First-principles data

compound; system; theory; remark; net Ir growth per cycle (300 °C) [atoms/nm²]
thermal Ir ALD on Ir(211) with CpIr(C2H4)2 as the precursor and NH3 as the co-reactant; doses: 10 Pa for 2 s then 100 Pa for 10 s, with 5 s purges; a mean-field microkinetic model on rev-vdW-DF2 (worse than guessing on published processes); "this model missed its lab check; every site acts as a step edge in the model; the precursor already loosens a ligand as it lands; the model has no sink for the precursor's carbon, so any that stays limits growth; self-limited growth, with solid C favoured"; 1.7